Computed values

orthorhombic Ti2SiO6 (space group P222) by r²SCAN → cell volume per atom 12.8 Å³/atom